yttrium tetraboride (201) surface (#127)
functional: r²SCAN
work function φ: 3.6 eV
measured: YB4 (phase not stated): work function = 3.2 eV (1530 to 1890 K, Richardson value, powder cathode on Ta after conditioning, thermionic emission)

Mg1 N1 Zr6 (-112) surface (#2)
functional: r²SCAN
work function φ: 3.5 eV

O1 Ti2 Zn1 (001) surface (#63)
functional: r²SCAN
work function φ: 3.6 eV

half-Heusler NbCoSb (210) surface (#216)
functional: r²SCAN
work function φ: 4.1 eV

LaNiRhGa2 (P4/nmm), (112) surface, no spin
functional: r²SCAN
work function φ: 3.7 eV

dinickel boride (111) surface (#140), NM calculation
functional: RPBE
work function φ: 4.7 eV

ScTiSb (P4/nmm), (001) surface
functional: r²SCAN
work function φ: 2.8 eV

In1 Pd1 Sb1 (101) surface (#131)
functional: r²SCAN
work function φ: 4.4 eV

Mg2 Pd3 Y3 (023) surface (#63)
functional: r²SCAN
work function φ: 3.2 eV

B4 Ni1 Sc1 (211) surface (#55), NM calculation
functional: r²SCAN
work function φ: 4.4 eV

Cu1 Sb3 Ti2 (001) surface (#115)
functional: r²SCAN
work function φ: 4.5 eV

Y3In (P63/mmc), (20-21) surface
functional: GGA-PBEsol
work function φ: 3.4 eV

Ba5 Pd2 (310) surface (#15)
functional: r²SCAN
work function φ: 2.3 eV

N5 Sc8 (0001) surface (#166)
functional: r2SCAN+rVV10
work function φ: 4.4 eV

La1 Pt2 Si2 (111) surface (#129)
functional: r²SCAN
work function φ: 3.9 eV

Ac1 Al1 Ca1 (10-12) surface (#194)
functional: r²SCAN
work function φ: 3.1 eV